{"compound": "calcite-type MnCO₃", "method": "vdW-DF-cx", "calculated E_g [eV]": 2.27}